Formula	Symmetry	Case	Theory	Remark	Result
HfN	Fm-3m	He trapped at a vacancy of N	r2SCAN	not checked against measurements	log10 of the vacancy concentration per host atom required to trap 50% of the He at 100 °C -11.3; log10 of the vacancy concentration per host atom required to trap 50% of the He at 400 °C -6.8; log10 of the vacancy concentration per host atom required to trap 50% of the He at 800 °C -4.7
amorphous Ga-Zn oxide (Ga:Zn = 1:1)	-	O atom (bonded to 1 Ga and 2 Zn; 3.28 Å from the defect) at an O vacancy holding one H (charge +1; as H on metal; the missing O was bonded to 1 Ga and 3 Zn; nearest metals Zn at 1.9 Å, Zn at 1.9 Å, Ga at 2.0 Å, Zn at 2.4 Å and Zn at 3.7 Å)	r2SCAN	not checked against measurements; a learned potential made the glass; without the cell's charged background, about 0.2 eV higher per unit of positive charge; with the core hole its sign may differ	initial-state oxygen 1s core-electron binding energy minus its mean value in the film without defects -0.53 eV; initial-state ΔBE(O 1s) vs. the same atom without the defect 0.17 eV
distorted, bare (100) slab of cubic TaN	-	Cl atom (bonded to B, and to Ta of the surface; one of 2 alike) of intact adsorbed BCl3, coverage 0.65 per nm²	PBEsol ΔSCF on r2SCAN+rVV10 geometries	not checked against measurements; the thin slab distorts; the surface is metastable, as it has a lower form; the slab is probably too thin, so it may be 0.4 eV off; a bond of the surface opens	ΔBE(Cl 2p3/2) vs. Cl bonded to B in BCl₃(g) (adsorbate-free surface work function Φ added) -3.04 eV
gaseous MoOCl	-	name: chlorooxomolybdenum	G0W0@ωB97X-D3(BJ)//ωB97X-D3(BJ)	not checked against measurements	ionisation energy of occupied level 1, counted from the highest, degenerate levels grouped 8.5 eV; ionisation energy of occupied level 2, counted from the highest, degenerate levels grouped 10.1 eV; ionisation energy of occupied level 3, counted from the highest, degenerate levels grouped 12.0 eV; ionisation energy of occupied level 4, counted from the highest, degenerate levels grouped 12.0 eV; ionisation energy of occupied level 5, counted from the highest, degenerate levels grouped 12.3 eV; ionisation energy of occupied level 6, counted from the highest, degenerate levels grouped 12.4 eV
monoclinic HfO2	P21/c	Zr on Hf's site next to a vacancy of O, charge +1, spin 1/2, on the O site with 3 Hf at a mean 2.08 Å, about C1 symmetry, nucleus: Zr with 6 O at 2.03 to 2.24 Å, part of the defect and with the most spin	r2SCAN on HSE06 geometries	the isotropic part lacks core polarization; in a test radical the isotropic part was over 25% off the all-electron value	Zr-91 spin-dipolar hyperfine constant A_dip (A∥ = A_iso + 2A_dip) -14.1 MHz
ZnSe	-	selenium-on-zinc antisite defect (Se_Zn), net spin 0 μB at charge +2 and 1 μB at charge +1	HISS	-	configuration-coordinate difference ΔQ between the q = +2 and q = +1 equilibrium geometries 5.16 amu^½ Å; maximum ionic displacement between the +2 and +1 charge states 0.50 Å
HfZrO₄	#7	fluorine–tungsten defect pair (F_O–W_Hf), polar orthorhombic phase, Hf and Zr in alternate (001) planes, charge -1, spin 1, on the O site with 2 Hf and 1 Zr at a mean 2.11 Å, about C1 symmetry, nucleus: Zr with 7 O at 2.04 to 2.28 Å, 3.39 Å from the atom with the most spin	HSE06	hardly checked against measurements for such a metal; the isotropic part is numerically unsure by about 3 MHz; the isotropic part lacks core polarization	⁹¹Zr principal hyperfine coupling constant of smallest magnitude -8.58 MHz; A(⁹¹Zr) principal value (middle in magnitude) -9.65 MHz; largest-magnitude principal value of the ⁹¹Zr hyperfine tensor -10.5 MHz
hexagonal ZrB₂	#191	boron-site rhodium (Rh_B)	r2SCAN	-	q_Bader(Rh) -1.41 e; local magnetic moment on Rh 0 μ_B; relaxation volume 15.5 Å^3; minimum Rh-B distance 2.03 Å; minimum Rh-Zr distance 2.63 Å
the product complex of the gas-phase ligand exchange MoH2(EtCp)2 + SiH2Cl2 → MoH(EtCp)2Cl + SiH3Cl	-	singlet	ωB97X-D3(BJ)	-	entropy relative to the separated reactants at 298 K and 1 bar -160.9 J/(mol K); net charge of the first reactant fragment from Hirshfeld population analysis 0.35 e
V2AlC	P63/mmc	Rh migration by the interstitial mechanism	optB86b-vdW on r2SCAN geometries	not checked against measurements	Em in the (001) plane 0.23 eV; transition-state solution energy of Rh, highest saddle, vs. elemental bulk Rh 2.25 eV
Q³ α-cristobalite SiO₂(101) surface (4.9 SiOH nm⁻²)	-	band of the bend of OH bonded to Si (the higher in wavenumber of 2 such; one mode per cell) at the reacting site before the step O-Ru(C5H5)* + HCOOH → O-Ru(O2CH)* + CpH (earlier: RuCp2 binds at O-H and loses Cp as CpH), 1.6 nm² cell	PBEsol	not checked against measurements; rough, from few k-points	in-plane IR intensity per cell (x + y) 19 km/mol
clean anatase TiO₂(101) surface	-	surface O atom (bonded to 2 Ti, and to Zr of the adsorbate; level with the adsorbate-free surface's top heavy atom; one of 2 alike) beside intact adsorbed ZrCl4, coverage 0.86 per nm²	PBEsol ΔSCF on r2SCAN+rVV10 geometries	its lab check passed, but had no case like this	O 1s BE (vs. E_vac of the adsorbate-free surface, one-point calibration to experiment) 535.83 eV; ΔEB(O 1s) relative to the substrate line 0.16 eV
O₂ on the (0001) face of ruthenium precovered by N,N′-dimethylacetamidinate at 3.1 per nm²	-	1.59 nm² cell, Me-amd: N,N'-dimethylacetamidinate	r2SCAN+rVV10//rev-vdW-DF2	the same calculation in rev-vdW-DF2 missed its lab check on clean surfaces	Ead (negative = bound) -2.59 eV
SiH₃SiH₂SiH₂ on Co/Si-terminated CoSi(100) with preadsorbed acac (2.6 nm⁻²)	-	1.56 nm² cell, acac: acetylacetonate	rev-vdW-DF2	-	net Bader charge of the adsorbate 0.01 e; adsorption-induced work function shift Δφ 0.17 eV; highest harmonic vibrational frequency of the adsorbate 2116 cm-1
vapor-phase ligand metathesis of SiH₂(OCH₃)₂ with AlH₃ giving SiH₃OCH₃ and AlH₂(CH₃O)	-	-	CCSD(T)//ωB97X-D3(BJ)	not checked against measurements; the saddle lies below the separated products	enthalpy of the singlet transition state relative to the separated reactants at 298 K -49.7 kJ mol⁻¹
amorphous In-Zn mixed oxide with a molar In-to-Zn ratio of 5:1	-	O atom (bonded to 4 In; 3.02 Å from the defect) at an O vacancy (charge +2; the missing O was bonded to 2 In and 1 Zn; nearest metals Zn at 2.3 Å, In at 2.5 Å, In at 2.9 Å, Zn at 3.2 Å and In at 3.2 Å)	r2SCAN	such values missed their lab check; a learned potential made the glass; the sign means little, as η is near 1	C_Q (e²qQ/h) of ¹⁷O 1.97 MHz; EFG tensor asymmetry 1
Si DB backed by three Si atoms near the Si(001)/HfSiO₄ interface	-	0.6 Å into the Si from interface 1, the upper (001) face of Si against HfSiO4, total charge 0, reaction: Si• + HCl → Si-Cl + H	HISS	one path at one site in one model; not checked against measurements	E(separated products) − E(separated reactants) 1.08 eV
the gas-phase dissociation Cr(CO)5(NH3) → Cr(CO)4(NH3) + CO	-	-	PBE0-D3(BJ)//ωB97X-D3(BJ)	not checked against measurements	dissociation energy at 0 K 1.64 eV
bare Ni(111)	-	band of the symmetric Mo-O stretch of O bonded to Mo and Ni (one mode per cell) at the reacting site after the step MoO2Cl2 → MoO2Cl* + Cl*, 0.8 nm² cell	rev-vdW-DF2	not checked against measurements; the product may have lower forms	IR intensity per cell with the field normal to the surface 1.3 km/mol
hexagonal La₂O₃	#164	nitrogen–zirconium defect pair (N_O–Zr_La), charge -2, at a 6-fold site of O, Cs symmetry	RPBE at r2SCAN's lattice	-	length of the defect's N-Zr bond 2.089 Å
gas-phase ligand exchange MoO2(acac)2 + SiH2Cl2 → MoO2(acac)Cl + SiH2ClOC(CH3)(CHC(CH3)(O))	-	acac: acetylacetonate	ωB97X-D3(BJ)	-	reaction entropy ΔSr (298 K, 1 bar) 28.7 J/(mol K); vibrational zero-point term in ΔrH 1.8 kJ mol⁻¹
HfSiO4	I41/amd	Fe on Hf's site, charge 0, spin 3, about C1 symmetry, nucleus: Fe with 6 O at 1.99 to 2.14 Å, part of the defect and with the most spin	DD-PBE0 on HSE06 geometries	the ground state is unsure	site spin magnetisation (Voronoi-cell integration) 4.376 electrons
interstitial H in amorphous In-Ga oxide (In:Ga = 2:1)	-	charge +1, as a hydroxyl whose O is bonded to Ga at 1.90 Å, In at 2.08 Å, with the next O 1.86 Å from H	r2SCAN	a learned potential made the glass; this method's wavenumbers just missed their lab check	O-H stretching vibration wavenumber without anharmonic correction 3303 cm-1; bond length d(O-H) 0.987 Å; Bader atomic charge of H 0.63 e
Ge	-	titanium interstitial (Tiᵢ), at the measured lattice, charge +1, spin 3/2, about Td symmetry, nucleus: Ge with 4 Ge at 2.45 Å, 6.33 Å from the atom with the most spin, mean of 24 alike	r2SCAN on HSE06 geometries	the isotropic part lacks core polarization	isotropic hyperfine coupling A_iso of the ⁷³Ge nucleus -1.02 MHz; anisotropic ⁷³Ge hyperfine coupling constant b (A∥ = a + 2b) -0.06 MHz